Calculations on YCuGe (P63mc, no. 186) with MACE-MPA-0 (machine-learned potential) yield an incompressibility of 80 GPa. With DFT-PBEsol, we obtain for LaYAuGe (Amm2, no. 38) an incompressibility of 75 GPa. With PET-OMat-S (machine-learned potential), we obtain for La2AgCuSi2 (P-6m2, no. 187) an incompressibility of 75 GPa. Calculations on Fe6BSiGe (P-6) with MACE-MPA-0 (machine-learned potential) yield an incompressibility of 183 GPa. With MACE-MPA-0 (machine-learned potential), we obtain for Lu2MnCo2 (Immm, no. 71) an incompressibility of 98 GPa. With GAM, we obtain for CsKSb2SSe3 (P1) an incompressibility of 9 GPa. Calculations on W2RuPt (Pmmm, no. 47) with DFT-PBEsol yield an incompressibility of 323 GPa. With DFT-PBEsol, we obtain for MgYCuP2 (P3m1, no. 156) an incompressibility of 81 GPa. Calculations on CsMg4PAs2 (P4/mmm) with MACE-MPA-0 (machine-learned potential) yield an incompressibility of 21 GPa. With SevenNet-l3i5 (machine-learned potential), we obtain for NbNiCuAl (P-6m2, no. 187) an incompressibility of 172 GPa. With HSE06+D3(BJ), we obtain for Ba3SrTe2Br4 (Pm, no. 6) an incompressibility of 20 GPa. Calculations on AuCu2In (P4/mmm, no. 123) with PET-MAD-S 1.6 (machine-learned potential) yield an incompressibility of 112 GPa. With PET-OMat-S (machine-learned potential), we obtain for Ca2PtAu3 (R-3m, no. 166) an incompressibility of 92 GPa. With PET-OMat-S (machine-learned potential), we obtain for Pt7Au (Fm-3m, no. 225) an incompressibility of 234 GPa. Calculations on RbBiSeTe (R3m, no. 160) with DFT-PBEsol yield an incompressibility of 31 GPa. With DFT-HSE06, we obtain for La2Sc2Si2N (I4/mmm, no. 139) an incompressibility of 87 GPa. With PET-OMat-S (machine-learned potential), we obtain for IrAuSn4 (P4/mmm, no. 123) an incompressibility of 78 GPa. Calculations on TiWCr2 (Fm-3m, no. 225) with DFT-r2SCAN yield an incompressibility of 239 GPa. With DFT-PBEsol, we obtain for Ti6WMoC4 (R3m) an incompressibility of 185 GPa. With SevenNet-0 (machine-learned potential), we obtain for HfTaMo2 (Fm-3m, no. 225) an incompressibility of 191 GPa. Calculations on LuScTi2O7 (C2, no. 5) with DFT-PBEsol yield an incompressibility of 137 GPa. Calculations on In5Al2As7 (R3m, no. 160) with PET-OMat-S (machine-learned potential) yield an incompressibility of 53 GPa. With PET-OMat-S (machine-learned potential), we obtain for Lu4Al3N7 (R3m) an incompressibility of 195 GPa. Calculations on Hf3CN2 (P-3m1, no. 164) with DFT-PBEsol (remark: doubtful: two programs disagree under PBEsol) yield an incompressibility of 270 GPa.